Computed values

θ-Al2O3 (space group C2/m), Ga on Al's site next to a vacancy of O, charge +1, spin 1/2, on the Al site with 4 O at a mean 1.77 Å and the O site with 3 Al at a mean 1.83 Å, about Cs symmetry, nucleus: O with 3 Al at 1.75 to 1.89 Å, 3.12 Å from the atom with the most spin, mean of 2 alike
functional: HSE06 hybrid DFT
remark: this charge is never the stable one
smallest-magnitude principal value of the ¹⁷O hyperfine tensor: -6.73 MHz
¹⁷O A-tensor eigenvalue of intermediate magnitude: -6.82 MHz
largest-magnitude principal value of the ¹⁷O hyperfine tensor: -14.6 MHz
core-polarisation term of the isotropic ¹⁷O HFCC: 1.87 MHz

hydroxylated monoclinic HfO2(-111) surface (2.3 terminal OH/nm², 2.3 bridging OH/nm²), O atom (in MoO2; bonded to Mo, and to Hf of the surface) of the adsorbed product of the step O-H* + O-MoO2Cl* → (O)2MoO2* + HCl (earlier: MoO2Cl2 binds at O-H and loses Cl as HCl), coverage 0.76 per nm²
functional: r2SCAN on r2SCAN+rVV10 geometries
remark: the product may have lower forms
Bader effective charge of oxygen in the ground state: -1.09 e
Bader charge of O with the core hole (hole charge included): -0.69 e
ΔN_Bader of the adsorbate (core-hole state minus ground state, overestimates charge transfer): 0.46

a-In–Ga–Zn–O with cation ratio In:Ga:Zn = 3:2:1, O atom (neighbours In at 2.13 Å (which has 5 O), In at 2.29 Å (5 O), In at 2.32 Å (6 O), In at 2.33 Å (5 O); 2.4 Å from the defect) at an O vacancy (charge 0; the missing O was bonded to 3 In; nearest metals In at 1.9 Å, In at 1.9 Å, In at 2.5 Å, In at 3.0 Å and Ga at 3.4 Å), 1 eV broadening, energy scale calibrated to ZnO's measured peak
functional: r2SCAN with half a core hole
remark: such values missed their lab check; a learned potential made the glass
rising-edge energy at 0.25 Mb in the O K-edge absorption spectrum: 530.77 eV
spectral centroid Ec of the oxygen K-edge absorption in the range 528 to 548 eV: 537.90 eV
energy position of peak 1 of 4 in the O K-edge X-ray absorption near-edge structure: 532.5 eV
energy of the 2nd of 4 maxima in the oxygen K-edge X-ray absorption spectrum: 535.0 eV
O K-edge XAS peak energy E_peak (3rd of 4): 537.6 eV
position of the 4th of 4 absorption peaks at the O K edge: 540.8 eV

zinc-blende GaAs (space group F-43m), Sn on Ga's site next to a vacancy of Ga, charge 0, spin 1, about Cs symmetry, nucleus: Sn with 4 As at 2.58 to 2.61 Å, part of the defect, 5.93 Å from the atom with the most spin
functional: HSE06 hybrid DFT
remark: probably depends on the cell's size
local spin population from Voronoi analysis: 0.008 electrons
net s-electron spin within the atom's projector augmented-wave sphere: 0.001 electrons
spin-up minus spin-down p occupation in the atom's PAW sphere: 0.006 electrons

*CO2 → *CO + *O on Ni2Al3(10-11) (Al-terminated)
functional: r2SCAN+rVV10//rev-vdW-DF2
remark: not checked against measurements
reaction energy at infinite separation of the adsorbed species: -1.11 eV

magnesium and tungsten co-doped o-Hf0.5Zr0.5O2 (Pbcn), dopant contents 6.25% Mg and 6.25% W of cation sites, stress-free, one quasi-random Hf14Zr14Mg2W2O64 cell
functional: GGA-PBEsol
remark: not checked against measurements
shortest cell edge in the pseudocubic setting: 4.912 Å
intermediate pseudocubic lattice constant: 5.188 Å
longest pseudocubic lattice parameter: 5.693 Å

gaseous IrCl2(OH), name: dichloro(hydroxo)iridium
functional: binary-encounter-Bethe (BEB) theory on G0W0 levels//ωB97X-D3(BJ)
remark: not checked against measurements; a ground state's spin is unsure
peak electron-impact total ionization cross section (TICS): 15.3 Å²
electron ionization (EI) cross-section peak energy: 74 eV

hydroxylated m-ZrO2(001) surface at a bridging OH coverage of 7.5 nm⁻², band of the O-H stretch of OH bonded to two Zr (4 modes per cell) at the reacting site before the step O-H* + HfCl4 → O-HfCl3* + HCl, 1.1 nm² cell
functional: r2SCAN+rVV10
average bond length for the stretching mode: 0.961 Å
axial component of the bond's Cartesian interatomic force constant: 49.5 eV/Å²

Ag/Au(111) (single adatom, 1.5% biaxial compression)
functional: RPBE
remark: the same calculation in r2SCAN+rVV10 missed its lab check on metal adatoms
adatom adsorption energy E_ads (gas-phase atom as zero, negative if bound): -1.566 eV

melt-quenched amorphous InGaZnO4 (quench rate 3 K/ps), O atom (neighbours Ga at 1.92 Å (which has 5 O), Zn at 1.97 Å (3 O), In at 2.30 Å (5 O), In at 2.37 Å (6 O); 3.67 Å from the defect) at an O vacancy (charge +2; the missing O was bonded to 1 In, 1 Ga and 1 Zn; nearest metals Zn at 2.3 Å, Zn at 2.8 Å, Ga at 3.0 Å, Ga at 3.0 Å and In at 3.2 Å), 1 eV broadening, energy scale calibrated to ZnO's measured peak
functional: LAK with a full core hole on r2SCAN geometries
remark: not checked against measurements; a learned potential made the glass
cross section at the 1st of 3 maxima in the O K-edge NEXAFS spectrum: 1.56 Mb
maximum cross-section σ_max of O K-edge absorption peak 2 of 3: 0.70 Mb
O K-edge NEXAFS cross section at the 3rd of 3 maxima: 0.37 Mb

diamond (C), Mg_C–Sn_C center, charge +2, spin 1, about C3v symmetry, nucleus: Sn with 6 C at 2.01 to 2.29 Å and 1 Mg at 2.25 Å, part of the defect, 2.01 Å from the atom with the most spin
functional: HSE06 hybrid DFT
remark: probably depends on the cell's size
local spin population from Voronoi analysis: 0.010 electrons
net s-electron spin within the atom's projector augmented-wave sphere: -0.034 electrons
spin-up minus spin-down p occupation in the atom's PAW sphere: -0.016 electrons
Nd↑ − Nd↓ in the atom's PAW sphere: 0.155 electrons
atomic f spin population ρf (PAW sphere): 0.009 electrons

elementary step Si2Cl6* → SiCl2SiCl3* + Cl* on the Si termination of tetragonal MoSi2(112) at 4.8 nm⁻² Br precoverage, 1.24 nm² cell
functional: RPBE//rev-vdW-DF2
remark: the surface itself rearranges; the layer rearranges into a higher form than its reference, and a lower one may exist; the saddle is mainly another motion than the bond's breaking
saddle-point energy with respect to the gaseous reactant: 3.54 eV

amorphous SiO2 with 4.1 nm⁻² Si-CH3, one impact of a neutral 15 eV Ar atom, incident along the normal, aimed at a point 0.1 Å from the highest Si atom, on a line that passes 1.28 Å from H 1.7 Å above the top and 1.40 Å from C 0.8 Å above the top, slab at 0 K
functional: r2SCAN molecular dynamics
remark: not checked against measurements; the total energy wasn't well conserved; the error in the total energy is over a tenth of the energy lost; one trajectory, not a mean; a learned potential made the glass
Ar kinetic energy after reflection: 2.75 eV
ratio of outgoing to incoming kinetic energy for scattered argon: 18.3 %

4H-SiC (space group P63mc, No. 186), C_Si–P_Si center, in its lowest form at each charge
functional: r2SCAN meta-GGA
remark: not checked against measurements
relaxation volume in charge state -1 with the Fermi level at the valence band maximum: -6.7 Å3
relaxation volume in charge state -1 with the Fermi level at the conduction band minimum: -7.1 Å3
slope of defect formation energy vs. (001) biaxial tensile strain, charge state -1, Fermi level at VBM: 133 meV/%
strain derivative of the defect formation energy for uniaxial stress along [100] (tensile strain positive), charge state -1, EF at the VBM, minimum over defect orientations: -19 meV/%
max. dE_f/dε over orientations (uniaxial stress ∥ [100], tensile ε > 0, q = -1, EF = E_VBM): 173 meV/%

unbroken Si-O bond near the SiO2-on-Si(001) interface, 0.7 Å into the amorphous SiO2 from interface 1, total charge 0, reaction: among the atoms of Si-O + HF, a step that breaks F-H and forms Si-F and O-H
functional: r2SCAN meta-GGA
remark: one path at one site in one model; not checked against measurements
EFS relative to neutral site + HF(g): 0.50 eV

Ti_Mg + V_Mg co-doped rocksalt MgO (2 and 2 per 16 f.u.), lowest arrangement found, stress-free, space group C2/m
functional: GGA-PBEsol
remark: not checked against measurements
calculated band gap: 2.88 eV

TaN (space group P-6m2, No. 187), vacancy-assisted Be migration, on Ta's site, paired with a vacancy of Ta
functional: RPBE on r2SCAN geometries
remark: the same calculation in r2SCAN missed its lab check; a structure wasn't relaxed in its final electronic state
activation energy of diffusion at a fixed vacancy concentration: 1.41 eV

clean MgO(100) surface, Mo atom (bonded to 6 C) of intact adsorbed Mo(CO)6, coverage 0.71 per nm²
functional: r2SCAN ΔSCF on r2SCAN+rVV10 geometries
remark: not checked against measurements; a bond of the surface opens; less sure for a transition metal in a compound
Mo 3d5/2 binding energy shift referenced to Mo bonded to 6 C in gaseous molybdenum hexacarbonyl: -2.15 eV
initial-state part of the Mo 3d5/2 shift (relative to Mo bonded to 6 C in gaseous hexacarbonylmolybdenum): -1.24 eV
final-state (screening) part of the Mo 3d5/2 shift (relative to Mo bonded to 6 C in gaseous hexacarbonylmolybdenum): -0.91 eV

Ta2C (space group P-3m1, No. 164), vacancy-assisted Ga migration, on Ta's site, paired with a vacancy of Ta
functional: optB86b-vdW on r2SCAN geometries
remark: not checked against measurements
vacancy–solute binding energy, positive for attraction: 0.75 eV

an extra Bi atom in amorphous Ru50Ta50, relaxed from the largest voids, mean over sites
functional: r2SCAN meta-GGA
remark: a learned potential made the glass
q_Bader(Bi) at the energy minimum: -0.26 e
atomic volume of Bi at its relaxed site from Bader analysis: 21.0 Å3
m_Bi at the local minimum: 0 Bohr magnetons
d_min(Bi–X) at rest, X = any neighbouring atom: 2.65 Å

Ru(CO)4* → Ru(CO)3* + CO* on Ru(0001) precovered with 7.9 O atoms/nm², 1.02 nm² cell
functional: harmonic transition-state theory on rev-vdW-DF2
remark: this method missed its lab check on clean surfaces' barriers; a ligand is bound by another atom than usual
log10 kf(200 °C) in s⁻¹: 10.8
log10 kf(300 °C) in s⁻¹: 11.2
log10 kf(400 °C) in s⁻¹: 11.4

a-In–Ga–Zn–O with cation ratio In:Ga:Zn = 1:1:4, Ga atom (bonded to 4 O; 3.47 Å from the defect) at an O vacancy (charge 0; the missing O was bonded to 4 Zn; nearest metals Zn at 1.6 Å, Zn at 1.7 Å, Zn at 1.8 Å, Zn at 1.8 Å and Ga at 3.5 Å)
functional: HSE06 on r2SCAN geometries
remark: such values missed their lab check; a learned potential made the glass
⁷¹Ga C_Q: -9.9 MHz

gaseous Zn(SH), name: (sulfanyl)zinc
functional: G0W0@ωB97X-D3(BJ)//ωB97X-D3(BJ)
remark: not checked against measurements
ionisation energy of occupied level 1, counted from the highest, degenerate levels grouped: 8.2 eV
ionisation energy of occupied level 2, counted from the highest, degenerate levels grouped: 9.5 eV
ionisation energy of occupied level 3, counted from the highest, degenerate levels grouped: 10.9 eV
ionisation energy of occupied level 4, counted from the highest, degenerate levels grouped: 11.7 eV
ionisation energy of occupied level 5, counted from the highest, degenerate levels grouped: 13.6 eV
ionisation energy of occupied level 6, counted from the highest, degenerate levels grouped: 17.5 eV

otherwise Cl-covered Ge(001) with a (2×1) reconstruction, reaction F* + H* → HF(g) (recombinative desorption) at the two atoms of one dimer (Ge-F and Sn-H), 2.56 nm² cell
functional: transition-state theory on HSE06-D3(BJ)//r2SCAN+rVV10
remark: r2SCAN+rVV10 missed its lab check on barriers
log10 of k in 1/s for the activated step at a temperature of 300 °C: -1.3
log10 of k in 1/s for the activated step at a temperature of 400 °C: 0.9
log10 of k in 1/s for the activated step at a temperature of 500 °C: 2.4